Computed values

| Formula | System | Method | Remark | Result |
|---|---|---|---|---|
| decomposition of surface-bound CH3NC(CH3)NC to surface-bound CH2NC(CH3)NC and hydrogen adatom on Ir(111) | - | harmonic transition-state theory on rev-vdW-DF2 | this method missed its lab check on barriers | log₁₀ of the forward rate constant kf (s⁻¹) at 200 °C 8.6; log₁₀ of the forward rate constant kf (s⁻¹) at 300 °C 9.4; log₁₀ of the forward rate constant kf (s⁻¹) at 400 °C 9.9; log10(k_rev/s⁻¹) at 300 °C, per site at unit coverages 5.0 |
| surface reaction SiH3N(C(CH3)(NCH3))(CH3)(ads) → Me-amd(ads) + SiH3(ads) on CoSi2(111) (Si termination) | Me-amd: N,N'-dimethylacetamidinate | harmonic transition-state theory on optB88-vdW//rev-vdW-DF2 | the same calculation in rev-vdW-DF2 missed its lab check on barriers | log₁₀ of the forward rate constant kf (s⁻¹) at 200 °C 2.8; log₁₀ of the forward rate constant kf (s⁻¹) at 300 °C 4.4; log₁₀ of the forward rate constant kf (s⁻¹) at 400 °C 5.5; log10(k_rev/s⁻¹) at 300 °C, per site at unit coverages -3.7; log10 of the reactive sticking coefficient at 300 °C -5.2 |
| the reaction RhCl(CO)* → RhCl* + CO* on Rh(111) precovered with 6.0 CO per nm² | 1.01 nm² cell | harmonic transition-state theory on RPBE//rev-vdW-DF2 | only an estimate, as no saddle converged; may be too fast, as any rise to the separated fragments isn't counted | log₁₀ of the forward rate constant kf (s⁻¹) at 200 °C 4.0; log₁₀ of the forward rate constant kf (s⁻¹) at 300 °C 5.6; log₁₀ of the forward rate constant kf (s⁻¹) at 400 °C 6.7 |
| amidinate ligand transfer to the Al/Ni-terminated NiAl(110) surface (AlH2(Me-amd)* → AlH2* + Me-amd*) | Me-amd: N,N'-dimethylacetamidinate | harmonic transition-state theory on RPBE//rev-vdW-DF2 | - | log₁₀ of the forward rate constant kf (s⁻¹) at 200 °C -4.6; log₁₀ of the forward rate constant kf (s⁻¹) at 300 °C -2.0; log₁₀ of the forward rate constant kf (s⁻¹) at 400 °C -0.2; log10(k_rev/s⁻¹) at 300 °C, per site at unit coverages 8.4; log10 of the reactive sticking coefficient at 300 °C -8.4 |